First-principles data

MgIr2Al in P4/mmm was studied in r2SCAN meta-GGA, where its states at Fermi level with spin-orbit coupling equals 0.27 per eV per atom and its cohesive energy with spin-orbit coupling equals 5.26 eV/atom. Within r2SCAN meta-GGA, RhSn in Pnma is found to have a states at Fermi level with spin-orbit coupling of 0.40 per eV per atom. Within r2SCAN+U, AcCrOsO6 in P312 is found to have a states at Fermi level with spin-orbit coupling of 0.07 per eV per atom. Within r2SCAN meta-GGA, Hf4GaC2S in P-6m2 is found to have a states at Fermi level with spin-orbit coupling of 0.19 per eV per atom. RhIr5Al6 in Cmmm was studied in r2SCAN meta-GGA, where its states at Fermi level with spin-orbit coupling equals 0.23 per eV per atom and its cohesive energy with spin-orbit coupling equals 5.93 eV/atom. ZrAu6In in Pmm2 was studied in r2SCAN meta-GGA, where its states at Fermi level with spin-orbit coupling equals 0.41 per eV per atom. V5W2Mo5 in C2/m was studied in r2SCAN meta-GGA, where its states at Fermi level with spin-orbit coupling equals 0.59 per eV per atom. Within r2SCAN meta-GGA, Fe2Ni9Sb in P4/mmm is found to have a states at Fermi level with spin-orbit coupling of 0.55 per eV per atom. Pd6Au2Si in Amm2 was studied in r2SCAN meta-GGA, where its states at Fermi level with spin-orbit coupling equals 0.38 per eV per atom. Within r2SCAN meta-GGA, SrTaS3 in Pnma is found to have a states at Fermi level with spin-orbit coupling of 0.20 per eV per atom. Au8AlSn2 in C2/m was studied in r2SCAN meta-GGA, where its states at Fermi level with spin-orbit coupling equals 0.36 per eV per atom. Within r2SCAN meta-GGA, Ni4PtZn in Cmmm is found to have a states at Fermi level with spin-orbit coupling of 0.96 per eV per atom and a cohesive energy with spin-orbit coupling of 4.29 eV/atom. La8PtGa2 in C2/m was studied in r2SCAN meta-GGA, where its states at Fermi level with spin-orbit coupling equals 0.80 per eV per atom. Within r2SCAN meta-GGA, Sr3Pt8Sn in R3m is found to have a states at Fermi level with spin-orbit coupling of 0.52 per eV per atom. Within r2SCAN meta-GGA, Sc6PtSb2 in P-62m is found to have a states at Fermi level with spin-orbit coupling of 0.69 per eV per atom. HfTi4Fe5 in P4/mmm was studied in r2SCAN meta-GGA, where its states at Fermi level with spin-orbit coupling equals 0.18 per eV per atom and its cohesive energy with spin-orbit coupling equals 4.95 eV/atom.